Simulation summary

crystal & space group & case & functional & remark & work function [eV] \\
\hline
(010)-oriented Ni$_3$Sb$_2$As$_2$ surface & P2$_1$/c, No. 14 & film 9.5 angstroms in thickness & BLYP & - & 4.20 \\
GdPdIn & P-62m & (10-10) surface, 6.6 Å film & PBEsol & - & 3.10 \\
CaPtGa2 & - & (010) film, about 10 Å thick, with Eu for the outermost Ca & HSE06 & - & 2.68 \\
(100)-oriented MgRu$_2$Sn$_2$ surface & P4/mbm, No. 127 & film 7.4 angstroms in thickness & PBEsol & - & 4.52 \\
HfAuN & - & (010) film, about 10 Å thick (on the ordered crystal's own axes), with Cu for the outermost Au & r2SCAN & - & 3.53 \\
(11$\bar{2}$0)-oriented HfTiN$_2$ surface & R$\bar{3}$m, No. 166 & film 7.7 angstroms in thickness & optB88-vdW & - & 3.44 \\
(11$\bar{2}$0)-oriented Ti$_4$TaRu$_3$Cu$_2$ surface & R3m, No. 160 & film 4.3 angstroms in thickness & r2SCAN & - & 4.16 \\
(110)-oriented ScTiNi$_2$ surface & P4/mmm, No. 123 & film 6.4 angstroms in thickness & LDA & - & 3.73 \\
(10$\bar{1}$0)-oriented Mg$_3$RhAg$_2$ surface & P$\bar{3}$m1, No. 164 & film 3.9 angstroms in thickness & HSE06 & doubtful & 3.27 \\
(10$\bar{1}$1)-oriented PtAg$_2$ surface & P$\bar{3}$m1, No. 164 & film 9.2 angstroms in thickness & PBEsol & - & 4.79 \\
(10$\bar{1}$0)-oriented Ca$_2$LaGa$_6$ surface & P6/mmm, No. 191 & film 19.1 angstroms in thickness & HSEsol & - & 4.22 \\
(11$\bar{2}$0)-oriented CdBiSb surface & P3m1, No. 156 & film 6.4 angstroms in thickness & PBEsol & - & 4.03 \\
(100)-oriented Au$_7$CuAl$_2$ surface & I4/mmm, No. 139 & film 8.3 angstroms in thickness & r2SCAN & - & 4.81 \\
Fe$_4$Ni$_5$ & - & slab cut parallel to the (100) plane, parent-cubic {110} orientation, thickness of about 11 Å, with replacement of the outermost iron by ruthenium & HISS & doubtful: the cells may be in different spin or electronic states, so their differences needn't come from the stated change & 4.35 \\
CaZn$_2$GaAl & - & slab cut parallel to the (100) plane, thickness ≈ 10 Å, indexed as {100} in the underlying tetragonal cell & PBEsol & - & 3.98 \\
Zr6NbRh5 & Immm & (001) surface, 13.7 Å film & r2SCAN+SOC & - & 4.05 \\
(100)-oriented Ni$_3$GeSi$_2$ surface & P2$_1$/m, No. 11 & film 11.4 angstroms in thickness & PBEsol & - & 4.79 \\
(11$\bar{2}$0)-oriented Ta$_2$Nb$_2$CN surface & P3m1, No. 156 & film 6.2 angstroms in thickness & PBEsol & - & 3.58 \\
(11$\bar{2}$0)-oriented SrAgCu surface & P$\bar{6}$m2, No. 187 & film 6.7 angstroms in thickness & PBEsol & doubtful & 3.33 \\
GeSi3C3Sn & Amm2 & (010) surface, 13.8 Å film & HISS & - & 5.05 \\
U2Ir2In & P4/mbm & (100) surface, 7.6 Å film & PBEsol & - & 3.31 \\
(100)-oriented MgYSc surface & P4/nmm, No. 129 & film 8.4 angstroms in thickness & v2-sregTM & - & 3.26 \\
Zr5NO2 & - & (110) film, about 10 Å thick (on the ordered crystal's own axes), with Se for the outermost O & PBEsol & - & 3.48 \\
Mg2Sc3Pd4 & P-3m1 & (0001) surface, 8.7 Å film & BEEF-vdW & - & 2.97 \\